First-principles data

1. amorphous InGaZnO$_{4}$ cooled from the melt at 270 K/ps, Ga atom (bonded to 4 O; 3.42 Å from the defect) at an O vacancy holding one H (charge +1; as H on metal; the missing O was bonded to 2 In and 1 Ga; nearest metals Ga at 1.5 Å, In at 2.2 Å, In at 2.7 Å, Ga at 3.5 Å and Ga at 3.6 Å): DFT-r2SCAN (remark: such values missed their lab check; a learned potential made the glass) quadrupole coupling C_Q of ⁷¹Ga 11.6 MHz, field-gradient asymmetry η 0.35